Computed values

The complex formed by Sc substituting for Si and interstitial O in 4H-carborundum (4H polytype, charge 0, spin 1/2, on the quasi-cubic site of Si, about Cs symmetry, nucleus: Si with 1 O at 1.66 Å and 3 C at 1.84 to 1.86 Å, 2.66 Å from the atom with the most spin) was studied in DFT-HSE06 (remark: the isotropic part lacks core polarization), where its ²⁹Si A-tensor principal component of least magnitude equals -30.1 MHz, its ²⁹Si principal hyperfine coupling constant (intermediate in magnitude) equals -30.5 MHz and its ²⁹Si principal hyperfine coupling constant of largest magnitude equals -43.8 MHz. Within r2SCAN + harmonic transition-state theory, a near-interface Ge dangling bond backed by three Ge, GeO2 on Ge(001) (1.5 Å into the Ge from interface 2, total charge 0, reaction: Ge• + NH3 → Ge-NH2 + H) (remark: one path at one site in one model; the bonds that change differ from those named; the released atom ends up bonded, not free; only H's modes are counted, with one too many at the saddle; no tunnelling; not checked against measurements) is found to have a deuterium kinetic isotope effect (kH/kD) on the forward rate constant at 125 °C of 3.7 and a deuterium kinetic isotope effect (kH/kD) on the forward rate constant at 400 °C of 1.9. An O atom (bonded to 2 In and 1 Ga; to 3 In and 1 Ga without the defect; 2.76 Å from the defect) at an O vacancy (charge +2; the missing O was bonded to 2 In and 1 Ga; nearest metals Ga at 2.0 Å, In at 2.5 Å, In at 3.0 Å, In at 3.2 Å and Ga at 3.4 Å) in amorphous In-Ga oxide (In:Ga = 3:1) was studied in LAK on r2SCAN geometries (remark: such values missed their lab check; a learned potential made the glass; includes a lasting rearrangement of the glass; the sign means little, as η is near 1), where its C_Q(¹⁷O) equals 4.75 MHz. The complex formed by Sc substituting for Hf and Ta substituting for Hf in monoclinic hafnium dioxide (in its lowest form at each charge) was studied in DD-r2SCAN (remark: the supercell may bias an open shell's anisotropy; not checked against measurements), where its lowest principal value of the force dipole tensor at defect charge q = -1, Fermi level at the top of the valence band (positive when it dilates the crystal) equals -4.8 eV, its second-largest principal value of the elastic dipole tensor Pij at q = -1 with the Fermi level at the valence band edge (positive sign for expansion) equals -2.4 eV and its elastic dipole tensor, max. principal value (q = -1, EF at VBM, > 0 for expansion) equals 2.7 eV. The complex formed by Ca substituting for Ga and P substituting for N in wurtzite gallium(III) nitride (P6_3mc, No. 186) (charge 0, spin 1/2, about C3v symmetry, nucleus: Ga with 3 N at 1.91 to 1.95 Å and 1 P at 2.23 Å, 2.23 Å from the atom with the most spin, mean of 3 alike) was studied in PBEsol on HSE06 geometries (remark: the isotropic part lacks core polarization), where its gallium-69 contact hyperfine constant equals -38.3 MHz and its b(⁶⁹Ga) (axial hf term, A∥ = a + 2b) equals 1.84 MHz. Within DFT-r2SCAN, an O atom (bonded to 4 Zn; 3.08 Å from the defect) at interstitial H (charge -1; as a hydroxyl; nearest metals Zn at 2.4 Å, Zn at 2.7 Å, Zn at 2.7 Å, In at 2.8 Å and In at 2.9 Å) in amorphous In-Zn oxide (In:Zn = 2:1) (remark: such values missed their lab check; a learned potential made the glass; it may ionize in a larger cell; metals trap two of the electrons, and in HSE06 such forms are almost never as stable as charge +1; includes a lasting rearrangement of the glass) is found to have a C_Q(¹⁷O) of -2.49 MHz and an EFG asymmetry parameter η of 0.86. Within RPBE on rescaled r2SCAN geometries, O trapped at a vacancy of Si in TaSi2 (P6222) (O next to 1 Si) (remark: not checked against measurements) is found to have a binding energy Eb between the vacancy and the O interstitial (zero-point vibrations omitted, positive if binding is favourable) of 1.65 eV and an Eb(O–vacancy) for interstitial O (positive = bound, incl. r²SCAN ZPE) of 1.66 eV. the gas-phase oxidative addition Rh(MeCp) + CH3OH → RhH(CH3O)(MeCp) was studied in PW6B95-D3(BJ)//ωB97X-D3(BJ) (remark: the same calculation in ωB97M-V missed its lab check on activation energies), where its enthalpy of the singlet transition state relative to the separated reactants at 298 K equals 3.5 kJ/mol. N on O's site next to interstitial Li in wurtzite ZnO (P63mc) (in its lowest form at each charge) was studied in DFT-HSE06 (remark: not checked against measurements), where its algebraically smallest eigenvalue of Pij, the elastic dipole tensor, in the 0 charge state (positive if the crystal expands) equals 4.8 eV, its middle principal value of the elastic dipole tensor Pij at q = 0 (positive = expands the crystal) equals 5.0 eV and its maximum eigenvalue of the elastic dipole tensor Pij for q = 0 (positive = expansive) equals 5.9 eV. Within r2SCAN+rVV10, the band of the C-H stretch of CH3 bonded to two Rh (the lower in wavenumber of 2 such; one mode per cell) at the reacting site after the step OMe* → O* + CH3* (earlier: OMe is adsorbed alone) on bare Rh(111) (1.0 nm² cell) (remark: the product may have lower forms) is found to have an avg. bond length (stretching bonds) of 1.147 Å and a Cartesian force constant of the bonded pair projected onto the bond axis of 18.6 eV/Å². Within transition-state theory on r2SCAN+rVV10 with PBEsol's prefactor, an isolated Co adatom on Ru(0001) with 25% Pb in the top layer (remark: not checked against measurements; the adatom is metastable, as it's lower once it enters or rearranges the surface; the slab's magnetism may be an artefact; the added element's arrangement is assumed) is found to have a Γ_hop per path in the easiest direction at 25 °C of 3.2 s⁻¹, a Γ_hop per path in the easiest direction at 100 °C of 970 s⁻¹, a Γ_hop per path in the easiest direction at 250 °C of 670000 s⁻¹ and a Γ_hop per path in the easiest direction at 400 °C of 2.5e+07 s⁻¹. Si-Si bond cleavage in SiH(SiH3)2-SiH3 (a cluster model of silicon) by HF in aqueous solution (1 further explicit water, etchant at 1 mol/L, associative path) was studied in DLPNO-CCSD(T)/CBS//B3LYP-D4 plus ωB97M-V/SMD solvation (remark: this method missed its lab check), where its Gibbs energy change ΔG for forming the prereaction complex from the separated reactants at 25 °C equals 27.1 kJ/mol, its G_rel of the Si–F bond-forming, H-transfer transition state TS1 (25 °C, zero at separated reactants) equals 171.1 kJ/mol, its free energy ΔG of the reaction intermediate referenced to infinitely separated reactants (adduct, 25 °C) equals 164.5 kJ/mol, its TS2 free energy referenced to the infinitely separated reactants (Si–Si bond rupture and H transfer, 25 °C) equals 178.5 kJ/mol and its relative Gibbs energy of the post-reaction complex (25 °C, separated reactants as zero) equals -35.2 kJ/mol. Within r2SCAN+rVV10, the reaction O(surface) + H2S(g) → S(surface) + H2O(g) on initially bare α-Al2O3(0001), after replacing 5.1 O per nm² by S (1.37 nm² cell) (remark: not checked against measurements; a rebuilt layer, which a real surface needn't reach) is found to have an average ΔE of reaction over the coverage range from zero to the present coverage of 0.67 eV and a mean reaction energy between 2.9 nm⁻² and this coverage of 0.61 eV. the elementary step Al(CH3)ClF* → Al(CH3)F* + Cl* at the Al/Ru-terminated (110) surface of RuAl was studied in r2SCAN+rVV10//rev-vdW-DF2 (remark: the same calculation in rev-vdW-DF2 missed its lab check; the slab's lower magnetic state isn't used), where its forward barrier Ea,fwd, referenced to the adsorbed reactant equals 0.13 eV and its transition-state energy relative to the gas-phase reactant equals -2.08 eV. Within DFT-PBEsol, single-layer α-In2Se3-structured AlInTe3 with atomic planes Te/Al/Te/In/Te from the bottom up (the polar form is the one with its fourfold metal below, in a form with sixfold metals and the middle anion centred (AbCaB), on its own relaxed lattice) (remark: not checked against measurements; the gap closes away from the polar form, so it's sensitive to the k-mesh) is found to have an energy relative to the polar form of 14.82 meV per 5-atom cell. Within DFT-PBEsol, the band of the rock of CH3 bonded to three Mo (the lower in wavenumber of 2 such; one mode per cell) at the reacting site after the step Pt(MeCp)Me3 → Pt(MeCp)Me2* + Me* on adsorbate-free Mo(110) (1.1 nm² cell) (remark: not checked against measurements; other bonds also changed, which the equation doesn't show; the product may have lower forms) is found to have an out-of-plane IR intensity per cell of 0.2 km/mol.